Simulation summary

Compound & Symmetry & Case & Method & Remark & log10 of the vacancy concentration per host atom required to trap 50% of the B at 100 °C & log10 of the vacancy concentration per host atom required to trap 50% of the B at 400 °C & log10 of the vacancy concentration per host atom required to trap 50% of the B at 800 °C \\
\hline
TaSi2 & P6222 & B trapped at a vacancy of Ta & r2SCAN & not checked against measurements & -10.5 & -6.3 & -4.3 \\
WC & P6̄m2 & V_C–B complex & PBEsol on rescaled r²SCAN geometries & not checked against measurements & -35.6 & -19.9 & -12.6 \\
Ti₂N & P4₂/mnm & V_Ti–B complex & PBEsol on rescaled r²SCAN geometries & not checked against measurements & -6.2 & -3.7 & -2.4 \\
MoN & Pnma & V_N–B complex & r²SCAN+rVV10 on rescaled r²SCAN geometries & not checked against measurements & -60.5 & -33.4 & -20.9 \\
AlTi₂N & P6₃/mmc & V_Al–B complex & RPBE on rescaled r²SCAN geometries & not checked against measurements & -25.8 & -15.2 & -10.3 \\